Computed values

[r2SCAN+rVV10] NEt3 adsorbed on TiN(111), with a full layer of O in the places of the next N, and H on one O in three, coverage 1.08 per nm², reacted: C6H16N (with H from the surface, unbound) (remark: not checked against measurements; an idealized termination; other products may be lower): reactive adsorption energy E_ads vs. gas-phase adsorbate (more negative = stronger binding) = -1.35 eV